{"formula": "cubic diamond (C)", "case": "substitutional beryllium impurity, q = -1, S = 1/2, approximately C_3v symmetry", "xc": "PBEsol on HSE06 geometries", "net spin on all the Be atoms [electrons]": 0.11, "net spin on all the C atoms [electrons]": 0.89}